Computed values

Within r²SCAN+rVV10, the reaction Ge-Se + NH3 → Ge-NH2 + H-Se of one molecule with one Ge-Se bond in vitreous GeSe (at one 2.4 Å bond picked as typical, with the attacked Ge bonded to 2 Se and 2 Ge, and the leaving Se to 2 Ge at an angle of 94° to the bond, with the molecule beside it, before it reacts) (remark: a learned potential made the glass; other bonds change too) is found to have an atoms-in-molecules (AIM) charge on the Ge undergoing attack of 0.51 e, a Bader charge of the leaving selenium of -0.63 e, a Bader charge on the N atom of the molecule of -1.22 e and a net Bader charge on the transferring H of 0.39 e.